{"compound": "ilmenite-type NiMnO3", "space_group": "R-3", "method": "derived from the RPA on the spins' coupling (on r²SCAN+U's orbitals)", "absolute RPA energy difference between the ferromagnetic state and the lowest-energy competing magnetic order [meV per magnetic atom]": 95}